Calculated properties

Cd2SCl2 [P-3m1], (0001) surface by band alignment in G0W0 (on r2SCAN's bands) => E_vac − E_VBM (G0W0, lowest-energy surface) 8.02 eV, EA (G0W0) 4.52 eV
(100) Tl2ReTc3O16 surface [P-1, No. 2] by band alignment in G0W0 (on r2SCAN's bands) => E_vac − E_VBM (G0W0, lowest-energy surface) 9.65 eV, EA (G0W0) 5.73 eV
(100) Li4Zn2GaVS8 surface [C2, No. 5] by band alignment in G0W0 (on r2SCAN's bands) (remark: about 0.5 eV less on a face of like energy) => E_vac − E_VBM (G0W0, lowest-energy surface) 7.75 eV, EA (G0W0) 5.35 eV
(010) RbScTe2O8 surface [P2/c, No. 13] by band alignment in G0W0 (on r2SCAN's bands) => E_vac − E_VBM (G0W0, lowest-energy surface) 8.16 eV, EA (G0W0) 4.12 eV
Cs3BSe3 [R-3c], (01-12) surface by G₀W₀@r2SCAN, with the vacuum from r2SCAN => E_vac − E_VBM (G0W0, lowest-energy surface) 5.24 eV, EA (G0W0) 1.33 eV
PbSn9O20 [Cmmm], (100) surface by band alignment in G0W0 (on r2SCAN's bands) => E_vac − E_VBM (G0W0, lowest-energy surface) 9.41 eV, EA (G0W0) 6.56 eV
(0001) Sr2TeBr2 surface [P-3m1, No. 164] by band alignment in G0W0 (on r2SCAN's bands) => E_vac − E_VBM (G0W0, lowest-energy surface) 7.31 eV, G0W0 electron affinity of the most stable surface 2.46 eV
(01-12) Ba2SrTeO6 surface [R-3, No. 148] by band alignment in G0W0 (on r2SCAN's bands) (remark: from the mean of two faces 0.7 eV apart; about 1.3 eV less on a face of like energy) => E_vac − E_VBM (G0W0, lowest-energy surface) 6.26 eV, G0W0 electron affinity of the most stable surface 0.06 eV
(001) Ge7Se12F4 surface [P-4, No. 81] by band alignment in G0W0 (on r2SCAN's bands) => E_vac − E_VBM (G0W0, lowest-energy surface) 8.35 eV, EA (G0W0) 5.25 eV
(010) HgGaS2Cl surface [Pnnm, No. 58] by band alignment in G0W0 (on r2SCAN's bands) => E_vac − E_VBM (G0W0, lowest-energy surface) 8.00 eV, EA (G0W0) 5.52 eV
CsBa3(CN2)(N3)F4 [P-42m], (001) surface by band alignment in G0W0 (on r2SCAN's bands) => E_vac − E_VBM (G0W0, lowest-energy surface) 3.45 eV, EA (G0W0) -2.03 eV
(110) Y3AlO6 surface [Cmc2_1, No. 36] by G₀W₀@r2SCAN, with the vacuum from r2SCAN => E_vac − E_VBM (G0W0, lowest-energy surface) 6.79 eV, G0W0 electron affinity of the most stable surface 0.05 eV
(11-20) Bi6TeO12 surface [R-3, No. 148] by band alignment in G0W0 (on r2SCAN's bands) => E_vac − E_VBM (G0W0, lowest-energy surface) 5.91 eV, EA (G0W0) 2.09 eV
(100) cubic perovskite CsMgCl3 surface by band alignment in G0W0 (on r2SCAN's bands) (remark: from the mean of two faces 1.8 eV apart; about 1.2 eV more on a face of like energy) => E_vac − E_VBM (G0W0, lowest-energy surface) 8.76 eV, G0W0 electron affinity of the most stable surface 1.21 eV
(001) Mg3HfBe2B26 surface [P-1, No. 2] by band alignment in G0W0 (on r2SCAN's bands) (remark: the crystal distorts in a learned potential) => E_vac − E_VBM (G0W0, lowest-energy surface) 4.82 eV, EA (G0W0) 3.61 eV
(010) BaBeO2 surface [Cmce, No. 64] by band alignment in G0W0 (on r2SCAN's bands) => E_vac − E_VBM (G0W0, lowest-energy surface) 6.39 eV, EA (G0W0) -0.06 eV